Task: estimate the rev-vdW-DF2 result for Ti(CH3NCH2)(N(CH3)2)Cl2 adsorbed on Si-terminated C49-TiSi2(021) (axes a < c < b).
Answer: smallest bond length between Cl of the adsorbate and Ti of the surface 2.61 Å, intramolecular Ti–C bond length of the adsorbed species 2.59 Å, maximum Ti–N bond distance in the adsorbate 2.10 Å, maximum C–N bond distance in the adsorbate 1.48 Å and maximum Ti–Cl bond distance in the adsorbate 2.40 Å